amorphous Ga-Zn oxide (Ga:Zn = 1:2), Ga atom (bonded to 4 O; 3.86 Å from the defect) at interstitial H (charge +1; as a hydroxyl; nearest metals Ga at 2.4 Å, Zn at 2.5 Å, Zn at 2.5 Å, Zn at 2.6 Å and Zn at 2.8 Å) by LAK on r²SCAN geometries (remark: such values missed their lab check; a learned potential made the glass; includes a lasting rearrangement of the glass) => ⁷¹Ga C_Q -17.3 MHz
reaction CH₃C(C)C(CH)CH₃* → CH₃C(C)C(C)CH₃* + H* on Ru/Si-terminated CsCl-type RuSi(110) by harmonic transition-state theory on optB88-vdW//rev-vdW-DF2 (remark: the same calculation in rev-vdW-DF2 missed its lab check on barriers) => 200 °C forward rate constant, log10(k/s⁻¹) 9.9, 300 °C forward rate constant, log10(k/s⁻¹) 10.5, 400 °C forward rate constant, log10(k/s⁻¹) 10.9, log10(k_rev/s⁻¹) at 300 °C, per site at unit coverages 9.3
gaseous Ir(PH3)⁻, triplet, anion of: (phosphine)iridium by ωB97X-D3(BJ) (remark: a ground state's spin is unsure) => charge on the Ir atom from Hirshfeld population analysis (HPA) -0.80 e, Hirshfeld partial charge on the phosphine ligand -0.20 e, Hirshfeld spin on Ir 1.91, integrated Hirshfeld spin density on the phosphine ligand 0.09
clean NiAl(110) surface with an adsorbed Co_6 cluster, lowest-energy flat-lying configuration by r²SCAN+rVV10 => minimum Co-Co interatomic distance in the cluster 2.32 Å, minimum distance to surface Ni atoms 2.33 Å, cluster charge by Bader (QTAIM) partitioning -1.31 e, μ_spin(cluster), Hirshfeld 11.6 μB, adhesion energy of the cluster to the support, without cluster relaxation energy (positive = attractive) 11.86 eV
gas-phase reaction CoCl2(PH3) → CoCl2 + PH3 by PBE0-D3(BJ) (remark: this method missed its lab check) => ΔH_diss(298 K) of the bond 68.6 kJ mol⁻¹, reaction entropy at 298 K and 1 bar 109 J/(mol K)
the first intermediate in the aqueous cleavage of the Si-N bond of Si(NHSiH3)(OH)2-NHSiH3 (a cluster model of silicon nitride) by water, 3 further explicit waters, in pure water, associative path; at this point: adduct by B3LYP-D4/C-PCM => interatomic distance r(Si-N) for the bond to the departing group 1.802 Å
antipolar Pbca HfO₂ (210) slab in vacuum (8 cation layers), pristine surface, indexed using lattice parameters 10.0, 5.2 and 5.0 Å by r²SCAN+rVV10 (remark: not checked against measurements) => longitudinal surface stress along the 5.04 Å edge of the surface cell (negative if compressive) -2.89 N/m, τ⊥ (surface stress normal to the 5.04 Å cell edge, tension positive) 0.80 N/m, magnitude of the shear component of the surface stress along the 5.04 Å axis 0.00 N/m
AbA-BcB-CaC-AbA stacked 4-layer MoSe₂, site letters run upward through the stack, cations lowercase and anions uppercase by r²SCAN+rVV10 (remark: not checked against measurements) => layer 1 contribution to the CBM (layers counted from the bottom) 28 %, layer 2 contribution to the CBM (layers counted from the bottom) 42 %, layer 3 contribution to the CBM (layers counted from the bottom) 24 %, layer 4 contribution to the CBM (layers counted from the bottom) 6 %
Ru(0001) (clean surface), (1-ethyl-1,4-cyclohexadiene)(ethylbenzene)ruthenium adsorbed on a full inhibitor layer of acetylacetone (enol) (bound by Hacac → C5H7O2* + ½ H2; 2.5 per nm²), supercell area 1.57 nm², p_gas = 10 Pa by transition-state theory on rev-vdW-DF2//r²SCAN+rVV10 (remark: not checked against measurements; with estimated vibrations) => log10 of the equilibrium fractional coverage by the intact molecule at 250 °C, ignoring reactions -7.3
aqueous cleavage of the Si-O bond of Si(OH)3-OAl(OH)3⁻ (a cluster model of a silicate of Al) by HF, associative attack at 1 molar etchant, with 3 more water molecules included explicitly by ωB97M-V/C-PCM//B3LYP-D4 (remark: this method missed its lab check; includes the metal's uptake of water; the metal may hold too few waters; forms with a further bridge, which can be much lower, were left out) => G(reactant complex) − G(separated reactants) at 25 °C -7.4 kJ mol⁻¹, relative Gibbs energy of TS1 (Si-F formation, 25 °C, separated reactants taken as zero) 39.9 kJ mol⁻¹, G_rel of the 1st intermediate (adduct, T = 25 °C, referenced to separated reactants) 36.0 kJ mol⁻¹, TS2 free energy vs. free reactants (2 H transfers, 25 °C) 58.9 kJ mol⁻¹, free energy of intermediate 2 (an adduct) with respect to the isolated reactants at 25 °C 9.3 kJ mol⁻¹, TS3 free energy vs. free reactants (Si-O bond rupture, 25 °C) 12.1 kJ mol⁻¹
amorphous hydrogenated silicon nitride (SiN:H) with 20 atomic percent hydrogen (simulation cell Si₄₄N₆₂H₂₆), reaction Si-H + H2O → Si-OH + H2 of one molecule with one Si-H bond, H bound to 1 Si is displaced from Si with 1 H and 3 N ligands, at a single representative 1.47 Å bond by transition-state theory on r²SCAN+rVV10 (remark: not checked against measurements; the glass is a bond-switching model; no tunnelling or back reaction) => log10 of the attempt frequency in s⁻¹ at 25 °C, including the zero-point energy factor 14.9, common logarithm of the rate constant in s⁻¹ at T = 400 °C, given a molecule neighboring the bond -3.4, base-10 logarithm of the per-bond reaction rate in s⁻¹ under equilibrium with the gas phase (p = 1 bar, T = 400 °C) -5.7, log10 of the attempt frequency in s⁻¹ at 400 °C, including the zero-point energy factor 13.5, common logarithm of the rate constant in s⁻¹ at T = 900 °C, given a molecule neighboring the bond 3.4, base-10 logarithm of the per-bond reaction rate in s⁻¹ under equilibrium with the gas phase (p = 1 bar, T = 900 °C) -1.1
the reaction NHNH* → 2 NH* on Mo(110) by rev-vdW-DF2 (remark: this method missed its lab check) => activation energy (Ea) relative to the adsorbed reactant state 0.22 eV, energy of the activated complex relative to the reactant in the gas phase -3.49 eV
the reaction CH2OH* → CH2* + OH* on Si-terminated hexagonal MoSi2(10-11) by rev-vdW-DF2 (remark: this method missed its lab check; the surface itself rearranges) => activation energy (Ea) relative to the adsorbed reactant state 0.74 eV
bare TiN(100) surface, O atom (bonded to O, and to Ti of the surface; one of 2 alike) of intact adsorbed O2, adsorbed at an areal density of 0.86/nm² by PBEsol ΔSCF on r²SCAN+rVV10 geometries (remark: its lab check passed, but had no case like this) => Fermi-referenced O 1s XPS binding energy calibrated to a single measured peak 531.22 eV
In-Ga-Zn oxide (amorphous, 2:2:1 metal atomic ratio), O atom (bonded to 2 In and 1 Ga at 1.94 to 2.14 Å), sample 4, generated by quenching, no defect introduced by r2SCAN (remark: such values missed their lab check; a learned potential made the glass) => nuclear quadrupole coupling constant C_Q of ¹⁷O 4.82 MHz, asymmetry ηQ of the quadrupole coupling tensor 0.87
substitutional Al on the Zr site in the TiN(001)/m-ZrO₂(010)/TiN(001) MIM stack, O-rich by 5.5 per nm², distance to the outermost electrode plane 3.4 Å, interface 1, in ZrO₂ (monoclinic), coordination 7 O, sheet density 9.2×10¹³ cm⁻² by LAK (remark: one site in one model; the defect moves or rebonds away from this site; includes a wider rearrangement of the stack; only its sign was checked against measurements) => change in the barrier to electrons at the gate electrode (positive when the effective work function goes up) 0.04 eV